DFT results

r2SCAN+rVV10 run on hydrogen-passivated (2×1) reconstruction of the silicon (001) surface, outside the reaction site, reaction Ga(CH3)3(g) → Ga(CH3)2* + CH3* (dissociative adsorption) at the two atoms of one dimer (bare Ge and bare Ge), in-plane supercell area 2.36 nm² finished: product-state bond length of the newly formed Ga–Ge bond = 2.43 Å, product-state bond length of the newly formed C–Ge bond = 1.97 Å